Computed values

Within GGA-PBEsol, indium(III) phosphide (P63mc) (on the lattice of InAs) is found to have a mean distance to the nearest neighbour of 2.628 Å and a mean distance from the P site to its 4 nearest neighbours of 2.632 Å.

beta-trisilicon tetranitride (-2.25% biaxial strain in the (10-10) plane, other dimensions held) was studied in GGA-PBEsol, where its mean distance to the nearest neighbour equals 1.711 Å, its shortest distance from Si to its first shell of neighbours equals 1.709 Å and its longest distance from Si to its first shell of neighbours equals 1.724 Å.

TiNbVN3 (Imm2) (+2.25% shear strain between [100] and [001]) was studied in r²SCAN, where its mean distance to the nearest neighbour equals 2.076 Å, its shortest distance from Ti to its first shell of neighbours equals 2.026 Å and its longest distance from Ti to its first shell of neighbours equals 2.135 Å.

Within GGA-PBEsol, antiperovskite Fe3NiN (on the lattice of Fe3PdN) is found to have a mean distance to the nearest neighbour of 2.057 Å and a mean distance from the Ni site to its 12 nearest neighbours of 2.687 Å.

PtNi2TeO6 (R3) (-2.4% uniaxial strain along [11-20], other dimensions held) was studied in GGA-PBE, where its mean distance to the nearest neighbour equals 2.047 Å, its shortest distance from Ni to its first shell of neighbours equals 2.022 Å and its longest distance from Ni to its first shell of neighbours equals 2.129 Å.

Within GGA-PBEsol, PbSiGe2 (R3m) (on the lattice of SnSiGe2) is found to have a mean distance to the nearest neighbour of 2.447 Å and a mean distance from the Pb site to its 4 nearest neighbours of 2.622 Å.

Sr2RuTaO6 (P4/mmm) (+1.6% biaxial strain in the (001) plane, other dimensions held) was studied in r²SCAN, where its mean distance to the nearest neighbour equals 2.138 Å, its shortest distance from Sr to its first shell of neighbours equals 2.694 Å and its longest distance from Sr to its first shell of neighbours equals 3.015 Å.

L12 Fe3Ge (-1.5% uniaxial strain along [110], other dimensions held) was studied in GGA-PBEsol, where its mean distance to the nearest neighbour equals 2.505 Å, its shortest distance from Fe to its first shell of neighbours equals 2.505 Å and its longest distance from Fe to its first shell of neighbours equals 2.543 Å.

Within GGA-PBEsol, SrZrNi4P4 (C2/m) (-1.5% biaxial strain in the (100) plane, other dimensions held) is found to have a mean distance to the nearest neighbour of 2.328 Å, a shortest distance from Sr to its first shell of neighbours of 2.925 Å and a longest distance from Sr to its first shell of neighbours of 3.034 Å.

TiGeSi (C2/c) (+1.6% biaxial strain in the (001) plane, other dimensions held) was studied in GGA-PBEsol, where its mean distance to the nearest neighbour equals 2.577 Å, its shortest distance from Si to its first shell of neighbours equals 2.572 Å and its longest distance from Si to its first shell of neighbours equals 2.868 Å.

Within GGA-PBEsol, InSn (P63/mmc) (+1% biaxial strain in the (11-20) plane, other dimensions held) is found to have a mean distance to the nearest neighbour of 3.065 Å, a shortest distance from Sn to its first shell of neighbours of 3.065 Å and a longest distance from Sn to its first shell of neighbours of 3.065 Å.

An isolated sheet of VZrSe4 was studied in GGA-PBE, where its mean distance to the nearest neighbour equals 2.576 Å, its height between the outermost atoms equals 3.247 Å, its lattice constant a equals 3.598 Å, its lattice constant b equals 6.239 Å and its mean distance from the Zr site to its 6 nearest neighbours equals 2.675 Å.

Within GGA-PBE, cuprous chloride (P63mc) (on the lattice of CuBr) is found to have a mean distance to the nearest neighbour of 2.479 Å and a mean distance from the Cl site to its 4 nearest neighbours of 2.480 Å.

Within PBE+D3(BJ), GeSnS3Se (P3m1) (on the lattice of TiSnS3Se) is found to have a mean distance to the nearest neighbour of 2.522 Å and a mean distance from the Ge site to its 6 nearest neighbours of 2.507 Å.

anatase-type zirconium oxide (-2.25% uniaxial strain along [001], other dimensions held) was studied in GGA-PBEsol, where its mean distance to the nearest neighbour equals 2.057 Å, its shortest distance from Zr to its first shell of neighbours equals 2.057 Å and its longest distance from Zr to its first shell of neighbours equals 2.124 Å.

AgCu2Co (P-6m2) (on the lattice of AgCu2Al) was studied in GGA-PBEsol, where its mean distance to the nearest neighbour equals 2.557 Å and its mean distance from the Co site to its 12 nearest neighbours equals 2.628 Å.

An isolated sheet of ordered ReS0.5Se1.5 was studied in GGA-PBEsol, where its mean distance to the nearest neighbour equals 2.440 Å, its height between the outermost atoms equals 3.554 Å, its lattice constant a equals 3.085 Å, its lattice constant b equals 5.816 Å and its mean distance from the Re site to its 6 nearest neighbours equals 2.498 Å.

GaCrO3 (R3c) (on the lattice of InCrO3) was studied in GGA-PBE, where its mean distance to the nearest neighbour equals 2.028 Å and its mean distance from the Ga site to its 6 nearest neighbours equals 2.115 Å.

Pd3Nb2S8 (Pbam) (-2.25% biaxial strain in the (001) plane, other dimensions held) was studied in GGA-PBE, where its mean distance to the nearest neighbour equals 2.368 Å, its shortest distance from Pd to its first shell of neighbours equals 2.332 Å and its longest distance from Pd to its first shell of neighbours equals 2.500 Å.

An isolated sheet of indium(II) sulfide (+1% biaxial strain in its plane) was studied in r²SCAN, where its mean distance to the nearest neighbour equals 2.537 Å, its height between the outermost atoms equals 3.054 Å, its shortest distance from S to its first shell of neighbours equals 2.537 Å and its longest distance from S to its first shell of neighbours equals 2.582 Å.

Within GGA-PBEsol, β-cupric pyrophosphate (+1% biaxial strain in the (100) plane, other dimensions held) (remark: not the ground state) is found to have a mean distance to the nearest neighbour of 1.608 Å, a shortest distance from Cu to its first shell of neighbours of 1.923 Å and a longest distance from Cu to its first shell of neighbours of 1.994 Å.

Within GGA-PBEsol, HfV3N4 (P4/mmm) (on the lattice of HfTi3N4) is found to have a mean distance to the nearest neighbour of 2.046 Å and a mean distance from the V site to its 6 nearest neighbours of 2.146 Å.

An isolated sheet of GeBi2Te4 (+2% uniaxial strain along a shortest lattice vector, other dimensions held) was studied in GGA-PBEsol, where its mean distance to the nearest neighbour equals 3.002 Å, its height between the outermost atoms equals 10.83 Å, its shortest distance from Te to its first shell of neighbours equals 2.969 Å and its longest distance from Te to its first shell of neighbours equals 3.241 Å.

An isolated sheet of NiAsS3 (on the lattice of NiPS3) was studied in GGA-PBE, where its mean distance to the nearest neighbour equals 2.286 Å, its height between the outermost atoms equals 2.928 Å and its mean distance from the As site to its 4 nearest neighbours equals 2.335 Å.

Ti3Pd3Ga2B (Amm2) (on the lattice of Ti3Ni3Ga2B) was studied in GGA-PBEsol, where its mean distance to the nearest neighbour equals 2.372 Å and its mean distance from the Pd site to its first shell of neighbours equals 2.497 Å.

Within r²SCAN, CuAu-ordered Ga2SbAs (P-4m2) (+2.25% biaxial strain in the (100) plane, other dimensions held) is found to have a mean distance to the nearest neighbour of 2.562 Å, a shortest distance from As to its first shell of neighbours of 2.526 Å and a longest distance from As to its first shell of neighbours of 2.549 Å.

Cs2AuInBr6 (I4/mmm) (on the lattice of Cs2AgInBr6) was studied in GGA-PBE, where its mean distance to the nearest neighbour equals 2.886 Å and its mean distance from the Au site to its 6 nearest neighbours equals 2.824 Å.

RuIr3GeSi3 (R3) (on the lattice of RuCo3GeSi3) was studied in GGA-PBEsol, where its mean distance to the nearest neighbour equals 2.393 Å and its mean distance from the Ir site to its 13 nearest neighbours equals 2.592 Å.

Within GGA-PBEsol, MnFe3N (P4/mmm) (+2.25% shear strain between [001] and [110]) is found to have a mean distance to the nearest neighbour of 2.009 Å, a shortest distance from Mn to its first shell of neighbours of 1.831 Å and a longest distance from Mn to its first shell of neighbours of 1.831 Å.

Within GGA-PBEsol, α-trimagnesium diantimonide (-3% biaxial strain in the (10-10) plane, other dimensions held) is found to have a mean distance to the nearest neighbour of 2.824 Å, a shortest distance from Sb to its first shell of neighbours of 2.783 Å and a longest distance from Sb to its first shell of neighbours of 3.051 Å.

Within GGA-PBEsol, GeScGaSe4 (I-4m2) (on the lattice of GeScSbSe4) is found to have a mean distance to the nearest neighbour of 2.697 Å and a mean distance from the Ga site to its 6 nearest neighbours of 2.747 Å.

In2GaPAs2 (Cm) (+1% uniaxial strain along [001], other dimensions held) was studied in GGA-PBEsol, where its mean distance to the nearest neighbour equals 2.487 Å, its shortest distance from As to its first shell of neighbours equals 2.477 Å and its longest distance from As to its first shell of neighbours equals 2.664 Å.